DFT results

When a MoS2 (0001) (P63/mmc)/InP (111)B (F-43m) stack is calculated with r2SCAN+rVV10 with HSE06 band edges, the E_v(film) - E_v(substrate) is -0.870 eV and the E_c(film) - E_c(substrate) is -0.806 eV. When a NiCl2 (0001) (R-3m)/MoSe2 (0001) (P63/mmc) stack is calculated with r2SCAN+rVV10 with HSE06 band edges, the E_v(film) - E_v(substrate) is -2.72 eV and the E_c(film) - E_c(substrate) is 0.113 eV. We ran r2SCAN+rVV10 with HSE06 band edges on a SrTiO3 (100) (Pm-3m)/BaTiO3 (100) (P4mm) stack and found that its E_v(film) - E_v(substrate) is -0.000972 eV and its E_c(film) - E_c(substrate) is 0.0502 eV. In the lab, the interface of SrTiO3 with BaTiO3 shows a valence band offset of 0 eV (in size). When a ZnGa2O4 (100) (Fd-3m)/CuGaO2 (01-12) (R-3m) stack is calculated with r2SCAN+rVV10 with HSE06 band edges, the E_v(film) - E_v(substrate) is -3.47 eV and the E_c(film) - E_c(substrate) is -1.49 eV. When a SnF4 (001) (I4/mmm)/MgSe2 (100) (Pa-3) stack is calculated with r2SCAN+rVV10 with HSE06 band edges, the E_v(film) - E_v(substrate) is -4.51 eV and the E_c(film) - E_c(substrate) is -1.63 eV. We ran r2SCAN+rVV10 with HSE06 band edges on P63/mmc GaS(0001) on P63/mmc BN(0001) and found that its E_v(film) - E_v(substrate) is 0.642 eV and its E_c(film) - E_c(substrate) is -2.60 eV. When a GeO2 (100) (P42/mnm)/Te2SO7 (010) (Pmn21) stack is calculated with r2SCAN+rVV10 with HSE06 band edges, the E_v(film) - E_v(substrate) is 0.949 eV and the E_c(film) - E_c(substrate) is -0.127 eV. When a KMgF3 (100) (Pm-3m)/PdS2 (001) (Pbca) stack is calculated with r2SCAN+rVV10 with HSE06 band edges, the E_v(film) - E_v(substrate) is -3.86 eV and the E_c(film) - E_c(substrate) is 5.03 eV. When a ZnS (110) (F-43m)/Ga2O3 (01-12) (R-3c) stack is calculated with r2SCAN+rVV10 with HSE06 band edges, the E_v(film) - E_v(substrate) is 1.97 eV and the E_c(film) - E_c(substrate) is 0.738 eV. We ran r2SCAN+rVV10 with HSE06 band edges on a CaZn2As2 (10-11) (P-3m1)/ZnO (10-10) (P63mc) stack and found that its E_v(film) - E_v(substrate) is 2.55 eV and its E_c(film) - E_c(substrate) is 1.24 eV. When a GaP (110) (F-43m)/Si3N4 (10-10) (P31c) stack is calculated with r2SCAN+rVV10 with HSE06 band edges, the E_v(film) - E_v(substrate) is 1.92 eV and the E_c(film) - E_c(substrate) is -2.01 eV. We ran r2SCAN+rVV10 with HSE06 band edges on P63mc BeO(10-10) on R-3m RbDyO2(10-11) (remark: 4f levels left out) and found that its E_v(film) - E_v(substrate) is -3.13 eV and its E_c(film) - E_c(substrate) is 1.43 eV. When a NaBr (100) (Fm-3m)/Rb2HgO2 (001) (I4/mmm) stack, coincidence cell 2 is calculated with r2SCAN+rVV10 with HSE06 band edges, the E_v(film) - E_v(substrate) is -2.02 eV and the E_c(film) - E_c(substrate) is -0.0727 eV. When a LiF (100) (Fm-3m)/CuI (100) (F-43m) stack is calculated with r2SCAN+rVV10 with HSE06 band edges, the E_v(film) - E_v(substrate) is -3.71 eV and the E_c(film) - E_c(substrate) is 5.58 eV. When a GeO2 (101) (P42/mnm)/Ca2SnO4 (111) (Pbam) stack is calculated with r2SCAN+rVV10 with HSE06 band edges, the E_v(film) - E_v(substrate) is -0.145 eV and the E_c(film) - E_c(substrate) is -0.870 eV. When a Ba3V2O8 (01-12) (R-3m)/LaCrO3 (100) (Pnma) stack is calculated with r2SCAN+rVV10 with HSE06 band edges, the E_v(film) - E_v(substrate) is -1.92 eV and the E_c(film) - E_c(substrate) is -0.987 eV.